Calculated properties

Q: What does DFT-PBEsol give for tetragonal FrCsAt<sub>2</sub> (No. 123)?
A: The computed direct band gap is 2.679 eV.

Q: What does DFT-PBEsol give for trigonal ScAl<sub>5</sub>N<sub>6</sub> (No. 157)?
A: The computed direct band gap is 3.807 eV.